First-principles data

Within BLYP, AlNiP in P6_3/mmc (fixed MgNiP cell) is found to have a density of states within about 0.2 eV of the Fermi energy of 0.510 states/eV per atom and a highest spin magnetic moment among all atomic sites of 0.000 μ_B.
BaZnOTe in P6_3mc was studied in hybrid DFT (HSE06), where its calculated direct band gap equals 2.977 eV.
Hg2SnGeAs4 in I-42m was studied in LAK (remark: doubtful: it includes the strain energy of another functional's geometry), where its enthalpy of formation equals 0.13 eV/atom.
Within PET-OMat-S (machine-learned potential), Mg3AuCu2 in P-3m1 is found to have an arithmetic mean of the Voigt and Reuss shear moduli of 30.99 GPa, a Young's modulus E in the Hill approximation of 81.04 GPa, a single-crystal elastic constant C11 of 130.3 GPa, a single-crystal elastic constant C12 of 48.02 GPa, a single-crystal elastic constant C13 of 33.21 GPa and a single-crystal elastic constant C33 of 142.2 GPa.
TaZnAl2 in I-4m2 was studied in optB86b-vdW, where its volume equals 15.6 Å³ per atom.
Cd2Hg4Te3SSe2 in P1 was studied in DFT (r2SCAN), where its largest normal-mode wavenumber at the simulation cell's Brillouin-zone center equals 248.6 cm⁻¹ and its alloy formation enthalpy from the Cmc21 parent compounds CdHg2S2Se and CdHg2Te2Se equals 8.072 meV per atom.
CaGeF6 in R-3m was studied in DFT-LDA (remark: doubtful: it includes the strain energy of another functional's geometry), where its enthalpy of formation equals -3.21 eV/atom.
D022 TaPd3 in I4/mmm (+3.6% uniaxial strain along [100], other dimensions held) was studied in hybrid DFT (HSE06), where its calculated energy gap equals 0.00 eV.
In4AlN5 in I-4m2 was studied in DFT (PBEsol), where its enthalpy of formation equals -0.24 eV/atom.
Within hybrid DFT (HSE06), V6Ge2P in P-62m (remark: doubtful: it includes the strain energy of another functional's geometry) is found to have an enthalpy of formation of -0.59 eV/atom.
Within DFT (PBEsol), ZnHg3S4 in R3m is found to have a volume of 23.7 Å³ per atom.
Zn2Ge2PAs3 in C2 was studied in optB88-vdW, where its volume equals 23.0 Å³ per atom.
RuTe5 in Cmmm (under an applied pressure of 1.5 GPa) was studied in r²SCAN+rVV10, where its density of states within about 0.2 eV of the Fermi energy equals 0.587 states/eV per atom.
Within DFT (r2SCAN), TiGaB in P-6m2 (remark: doubtful: the cell and its end members may not have kept one structure) is found to have an alloy formation enthalpy from the P6/mmm parent compounds TiB2 and TiGa2 of 384.7 meV per atom.
Within DFT (PBEsol), Pt2AgIn in P4/mmm (remark: without LO-TO splitting) is found to have a highest phonon wavenumber at q = 0 (without LO–TO splitting) of 186 cm⁻¹.
Within DFT (PBEsol), Mg2GeO4 in Cmc21 is found to have an orientationally averaged electronic relative permittivity εr,∞ of 3.708 and a long-wavelength index of refraction (isotropic average) of 1.926. When Mg2GeO4 (spinel, Fd-3m) is measured, the refractive index is 1.768 (at 589 nm).